Simulation summary

compound  symmetry  functional  formation energy from the elements [eV atom⁻¹]
NaTlHfF6  P-31c  DFT-r2SCAN  -3.4
MgNi3N  Pm-3m  DFT-r2SCAN  -0.2
Cs2SeI6  Fm-3m  r²SCAN+rVV10  -0.8
SrNiBi2  C2/m  r²SCAN+rVV10  -0.5
MgCo2Ge  Fm-3m  DFT-r2SCAN  0.0
Nd2Zn3Ge6  Cmcm  DFT-r2SCAN  -0.4
LaSc2Pt4Al  R-3m  DFT-r2SCAN  -1.2
LiSrMnCl6  C2  r²SCAN+U+rVV10  -1.9
Sc3Se2  Pnma  DFT-r2SCAN  -1.4
Na3Y2ScS6  C2/m  DFT-r2SCAN  -2.1
Ba2LaThO6  P21/c  DFT-r2SCAN  -3.2
HfTi2Ni2  P4/mbm  DFT-r2SCAN  -0.3